Computed values

crystal, case, functional, remark, nuclear quadrupole coupling constant C_Q of ⁷¹Ga [MHz]
amorphous InGaZnO4, "Ga atom (bonded to 4 O; to 5 O without the defect; 2.75 Å from the defect) at interstitial H (charge +1; as a hydroxyl; nearest metals Zn at 2.2 Å, Ga at 2.4 Å, In at 2.7 Å, Ga at 2.8 Å and In at 2.9 Å)", LAK on r2SCAN geometries, such values missed their lab check; a learned potential made the glass, -21.7